Ga₆N₅P (P3m1, trigonal), under biaxial strain of +3% in the (0001) plane
functional: PET-MAD-S 1.6 (machine-learned potential)
volume: 13.1 Å³ per atom

SrCo₉Sn₂ (P4/mbm, tetragonal)
functional: DFT-PBE
largest spin moment on one atom: 1.540 μB

SnSiO4 (Cmmm), +1.6% biaxial strain in the (100) plane, other dimensions held
functional: DFT (LDA)
lowest optical phonon at the zone centre (negative if imaginary): 151.4 cm⁻¹
mean electronic relative permittivity: 4.163

VOBr, sheet, biaxial in-plane strain ε = +4%
functional: DFT-PBEsol
density of states within about 0.2 eV of the Fermi level: 0.800 states/eV per atom
spin polarisation near the Fermi level: 97.75 %
largest spin moment on one atom: 1.533 μB
energy relative to the unstrained cell: 33.61 meV/atom
mean in-plane stress, positive in tension: 5.955 N/m

Sc3In3AlN7 (Cm), +2% biaxial strain in the (001) plane
functional: DFT-PBEsol
remark: doubtful
mean electron effective mass: 0.50 electron masses

Sn (P4/nmm)
functional: DFT-PBEsol
remark: doubtful: this method may have relaxed the cell to another structure than the given one
density of states within about 0.4 eV of the Fermi level: 0.528 states/eV per atom

PbTiO₃ (Pm3̄m, cubic), fixed PbHfO₃ cell
functional: mBJ
calculated smallest direct gap: 2.274 eV

SnMgO₂ (P2₁/m, monoclinic), under biaxial strain of -0.5% in the (001) plane
functional: DFT-PBEsol
calculated smallest direct gap: 2.295 eV

Zn₂SnSiO₆ (R3, rhombohedral), under biaxial strain of -2.4% in the (0001) plane
functional: DFT-r2SCAN
energy relative to the unstrained cell: 17.43 meV/atom
mean in-plane stress, positive in tension: -11.78 GPa

t-ZrO₂, under biaxial strain of -1.5% in the (001) plane
functional: mBJ
calculated band gap: 5.08 eV
experiment: unstrained ZrO2 (tetragonal, P42/nmc): band gap 5.8 eV

Bi₂SbTe₂S (P3̄m1, trigonal)
functional: DFT-PBE
density of states within about 0.2 eV of the Fermi level: 0.594 states/eV per atom

WReS₂Se₂ (P3m1, trigonal)
functional: vdW-DF-cx
remark: doubtful: it includes the strain energy of another functional's geometry
formation energy: -0.51 eV per atom